Formula & Space group & System & Theory & Remark & Highest optical phonon frequency at Γ [1/cm] \\
\hline
SrCuTeF & P4/nmm & -2.4% uniaxial strain along [100] & DFT (PBEsol) & without LO-TO splitting & 282 \\
Cs$_2$MoOF$_5$ & I4mm, No. 107 & - & CHGNet 0.3.0 (machine-learned potential) & without LO-TO splitting & 918 \\
Ca$_2$STe & P4/mmm, No. 123 & - & DFT (r2SCAN) & without LO-TO splitting & 239 \\
CrNiIrPt & Pmmm, No. 47 & - & DFT (r2SCAN) & without LO-TO splitting & 241 \\
SrNi$_2$Ga$_3$ & P6/mmm, No. 191 & - & PET-OMat-S (machine-learned potential) & without LO-TO splitting & 228 \\
Hf$_2$Mn$_3$Fe & R$\bar{3}$m, No. 166 & +1% [0001] uniaxial strain & DFT (r2SCAN) & doubtful; without LO-TO splitting & 327 \\
Zn$_4$InGaO$_7$ & P6$_3$/mmc, No. 194 & - & DFT (r2SCAN) & without LO-TO splitting & 639 \\
IrAl$_5$ & Pmmm, No. 47 & +1.6% equibiaxial strain in (010) & DFT (r2SCAN) & without LO-TO splitting & 399 \\
BaCu2GaGe & I-4m2 & - & DFT (PBEsol) & without LO-TO splitting & 185 \\
CsKNa$_2$Te$_2$ & P4mm, No. 99 & +1.2% equibiaxial strain in (110) & hybrid DFT (HSE06) & without LO-TO splitting & 175 \\
CdSnS2 & C2/m & +2.4% biaxial strain in the (001) plane, other dimensions held & DFT (r2SCAN) & without LO-TO splitting & 236 \\
tungsten triselenide & P2$_1$/c, No. 14 & - & PET-MAD-S 1.6 (machine-learned potential) & doubtful; without LO-TO splitting & 289 \\
CdSb2 & Pna21 & - & DFT (r2SCAN) & without LO-TO splitting & 183 \\
GaAl$_2$As$_3$ & P6$_3$mc, No. 186 & - & DFT (r2SCAN) & without LO-TO splitting & 390 \\
YCoAl$_5$ & P4/mmm, No. 123 & +1% [100] uniaxial strain & DFT (PBEsol) & without LO-TO splitting & 389 \\
LaIr$_3$Pt$_2$ & P6/mmm, No. 191 & - & DFT (r2SCAN) & without LO-TO splitting & 210 \\
BeZn4SeTe4 & Imm2 & +1.5% biaxial strain in the (100) plane, other dimensions held & DFT (r2SCAN) & without LO-TO splitting & 451 \\
SrAuSb & P$\bar{6}$m2, No. 187 & -1.6% [11$\bar{2}$0] uniaxial strain & MACE-MPA-0 (machine-learned potential) & without LO-TO splitting & 150 \\
Zn6S3Se2Te & P3m1 & -0.75% biaxial strain in the (0001) plane & hybrid DFT (HSE06) & without LO-TO splitting & 332 \\
GaBP2 & P3m1 & +3% biaxial strain in the (0001) plane & PET-OMAD-S+D3(BJ) (machine-learned potential) & without LO-TO splitting & 722 \\
Ag$_2$In$_2$Se$_3$S & Pm, No. 6 & - & DFT (r2SCAN) & without LO-TO splitting & 342 \\
Nb4GeSiN2 & P-6m2 & - & DFT (PBEsol) & without LO-TO splitting & 538 \\
Pd$_2$AuZn$_3$ & P4/mmm, No. 123 & - & hybrid DFT (HSE06) & without LO-TO splitting & 196 \\
CaCo$_2$O$_6$ & P$\bar{3}$1m, No. 162 & - & DFT (PBEsol) & without LO-TO splitting & 671 \\